Compound	System	Method	Remark	Bonded Si–Si distance [Å]	Smallest bond length d(Si–Ge) [Å]	Longest Si–Ge bond length [Å]	Length of the Si-Cl bond to the adsorbed species [Å]
clean p(2×2)-reconstructed Si0.5Ge0.5(100) surface with asymmetric dimers	surface Si atom (bonded to Si and 2 Ge, and to Cl of the adsorbate; 0.5 Å below the adsorbate-free surface's top heavy atom) beside reacted Si2Cl6 (split into Cl5Si2 (on Ge) and Cl (on Si)), coverage 0.82 per nm²	r2SCAN+rVV10	one random arrangement of the alloy; other products may be lower	2.35	2.40	2.45	2.08